Calculated properties

1. BeAu$_2$ (I4/mmm): r2SCAN formation energy -0.12 eV per atom